Compound & Case & Theory & Remark & Theoretical doping-induced band gap change between the host-like band edges [eV] \\
\hline
1.56 at.% P-substituted Ge (Fd-3m, impurity density 6.8×10²⁰ cm⁻³) & periodic array of neutral dopants, at the undoped r2SCAN lattice, no spin-orbit coupling, conduction band edge taken at L & TASK on r²SCAN geometries & the same calculation in HSE06 missed its lab check; the band edge that is followed isn't the host's outermost in this method & -0.034 \\
Ti-substituted InGaZnO$_{4}$ (R3m, 25% of the In sublattice, 3.1×10²¹ cm⁻³) & crystal with Ga and Zn in separate layers, periodic array of neutral dopants, at the undoped r2SCAN lattice, no spin-orbit coupling & LAK on r²SCAN geometries & the same calculation in HSE06 missed its lab check; dopant states pin the Fermi level, so the carrier count is an estimate & 0.216 \\
rhenium-doped 2H-MoSe$_{2}$ (P63/mmc) at a doping concentration of 2.0×10²¹ cm⁻³ (12.5% of Mo sites) & bulk layered crystal, periodic array of neutral dopants, at the undoped r2SCAN+rVV10 lattice, no spin-orbit coupling & r²SCAN on r²SCAN+rVV10 geometries & the same calculation in HSE06 missed its lab check & -0.005 \\
Te-doped Ge (Fd-3m, 3.12 at.% substitutional Te, 1.4×10²¹ cm⁻³) & periodic array of neutral dopants, at the undoped r2SCAN lattice, no spin-orbit coupling, conduction band edge taken at L & TASK on r²SCAN geometries & the same calculation in HSE06 missed its lab check; the band edge that is followed isn't the host's outermost in this method & -0.015 \\
InP (F-43m) at a substitutional Se doping level of 7.3×10²⁰ cm⁻³ (P-site dopant fraction x = 3.7%) & periodic array of neutral dopants, at the undoped r2SCAN+rVV10 lattice, no spin-orbit coupling & TASK on r²SCAN geometries & the same calculation in HSE06 missed its lab check & -0.061 \\
4H-SiC (P63mc) doped with phosphorus to 3.0×10²¹ cm⁻³ (6.25% of the silicon sites) & periodic array of neutral dopants, site beside 4 C (quasi-cubic), at the undoped r2SCAN lattice, site symmetry 3m, no spin-orbit coupling & r²SCAN & the same calculation in HSE06 missed its lab check; another form is close in energy, and other methods may prefer it & -0.046 \\
β-Ga2O3 (C2/m) with Zr on 8.33% of the Ga sites (3.2×10²¹ cm⁻³) & periodic array of neutral dopants, site beside 6 O, at the undoped r2SCAN lattice, no spin-orbit coupling & LAK on r²SCAN geometries & the same calculation in HSE06 missed its lab check & 0.287 \\
SiGe (F-43m) at a substitutional Pb doping level of 7.3×10²⁰ cm⁻³ (Ge-site dopant fraction x = 3.12%) & ordered alloy, periodic array of neutral dopants, at the undoped r2SCAN lattice, no spin-orbit coupling & HSE06 on r²SCAN geometries & this method missed its lab check & -0.050 \\
tantalum-doped SnO$_{2}$ (P42/mnm) with [Ta_Sn] = 8.6×10²⁰ cm⁻³ (3.12% of that sublattice) & periodic array of neutral dopants, at the undoped r2SCAN lattice, no spin-orbit coupling & r²SCAN & the same calculation in HSE06 missed its lab check & 0.086 \\
GaAs (F-43m) at a substitutional Cd doping level of 3.4×10²⁰ cm⁻³ (Ga-site dopant fraction x = 1.56%) & periodic array of neutral dopants, at the undoped r2SCAN lattice, no spin-orbit coupling & r²SCAN & the same calculation in HSE06 missed its lab check & -0.043 \\
Si3Ge (P-4m2) with P on 1.56% of the Ge sites (1.9×10²⁰ cm⁻³) & ordered alloy, periodic array of neutral dopants, at the undoped r2SCAN lattice, no spin-orbit coupling & r²SCAN & the same calculation in HSE06 missed its lab check & -0.020 \\
GaN:Mg (P6₃mc) with [Mg] = 9.2×10²⁰ cm⁻³ (2.08% of Ga sites) & periodic array of neutral dopants, at the undoped r2SCAN lattice, no spin-orbit coupling & HSE06 on r²SCAN geometries & this method missed its lab check & -0.022 \\
Zr-substituted InGaZnO$_{4}$ (R3m, 25% of the In sublattice, 3.1×10²¹ cm⁻³) & crystal with Ga and Zn in separate layers, periodic array of neutral dopants, at the undoped r2SCAN lattice, no spin-orbit coupling & LAK on r²SCAN geometries & the same calculation in HSE06 missed its lab check & 0.197 \\
InAs (F-43m) at a substitutional S doping level of 6.6×10²⁰ cm⁻³ (As-site dopant fraction x = 3.7%) & periodic array of neutral dopants, at the undoped r2SCAN+rVV10 lattice, no spin-orbit coupling & TASK on r²SCAN geometries & the same calculation in HSE06 missed its lab check & -0.057 \\
In$_{2}$O$_{3}$ (Ia-3) at a substitutional Cl doping level of 1.9×10²¹/cm³ (4.17% of O positions) & periodic array of neutral dopants, at the undoped r2SCAN lattice, no spin-orbit coupling & r²SCAN & the same calculation in HSE06 missed its lab check & 0.039 \\
MoSe$_{2}$ (2H polytype, P63/mmc) containing 6.7×10²⁰ Nb atoms per cm³ on 4.17% of its Mo lattice sites & bulk layered crystal, periodic array of neutral dopants, at the undoped r2SCAN+rVV10 lattice, no spin-orbit coupling & r²SCAN on r²SCAN+rVV10 geometries & the same calculation in HSE06 missed its lab check & -0.031 \\
heavily gallium-doped Si$_{3}$Ge (P-4m2) with 4.17% silicon-site substitution (1.5×10²¹ cm⁻³) & ordered alloy, periodic array of neutral dopants, site beside 2 Si and 2 Ge, at the undoped r2SCAN lattice, site symmetry mm2, no spin-orbit coupling & TASK on r²SCAN geometries & the same calculation in HSE06 missed its lab check; another form is close in energy, and other methods may prefer it & -0.096 \\
fluorine-doped β-Ga$_{2}$O$_{3}$ (C2/m) at a doping level of 9.5×10²⁰ cm⁻³ (1.67% of the oxygen sites) & periodic array of neutral dopants, site beside 3 Ga (1 of them tetrahedral), at the undoped r2SCAN lattice, site symmetry m, no spin-orbit coupling & r²SCAN & the same calculation in HSE06 missed its lab check; another form is close in energy, and other methods may prefer it & -0.059 \\
H-substituted InGaZnO$_{4}$ (R3m, 2.78% of the O sublattice, 1.4×10²¹ cm⁻³) & crystal with Ga and Zn in separate layers, periodic array of neutral dopants, site beside 1 Ga and 3 Zn, at the undoped r2SCAN lattice, site symmetry m, no spin-orbit coupling & LAK on r²SCAN geometries & the same calculation in HSE06 missed its lab check & 0.303 \\
heavily C-doped Si$_{3}$Ge (P-4m2) with 3.12% substitution on the Ge sublattice (3.8×10²⁰ cm⁻³) & ordered alloy, periodic array of neutral dopants, at the undoped r2SCAN lattice, no spin-orbit coupling & r²SCAN & the same calculation in HSE06 missed its lab check & -0.012 \\
molybdenum-doped β-Ga$_{2}$O$_{3}$ (C2/m) at a doping level of 9.5×10²⁰ cm⁻³ (2.5% of the gallium sites) & periodic array of neutral dopants, site beside 6 O, at the undoped r2SCAN lattice, no spin-orbit coupling & LAK on r²SCAN geometries & not checked against measurements; other states lie between the host-like edges & 0.101 \\
heavily boron-doped Si$_{3}$Ge (P-4m2) with 4.17% silicon-site substitution (1.5×10²¹ cm⁻³) & ordered alloy, periodic array of neutral dopants, site beside 4 Si, at the undoped r2SCAN lattice, site symmetry -42m, no spin-orbit coupling & LAK on r²SCAN geometries & the same calculation in HSE06 missed its lab check; another form is close in energy, and other methods may prefer it & -0.097 \\
hexagonal GaN (P63mc) with Ge substituting for 2.78% of the Ga atoms (1.2×10²¹ cm⁻³) & periodic array of neutral dopants, at the undoped r2SCAN lattice, no spin-orbit coupling & HSE06 on r²SCAN geometries & this method missed its lab check & -0.173 \\
SiGe (F-43m) at a substitutional Ga doping level of 7.3×10²⁰ cm⁻³ (Si-site dopant fraction x = 3.12%) & ordered alloy, periodic array of neutral dopants, at the undoped r2SCAN lattice, no spin-orbit coupling & HSE06 on r²SCAN geometries & this method missed its lab check & -0.081 \\